DFT results

crystal, functional, remark, log10 of the forward rate constant in s⁻¹ (200 °C), log10 of the forward rate constant in s⁻¹ (300 °C), log10 of the forward rate constant in s⁻¹ (400 °C), "log10 of the backward rate constant in s⁻¹ (300 °C, per site at unit coverages)"
OC(O)CHC(O)O(ads) → OC(O)CHCO(ads) + O(ads) on the Pt(111) surface, harmonic transition-state theory on rev-vdW-DF2, this method missed its lab check on barriers, 3.1, 4.9, 6.1, 4.3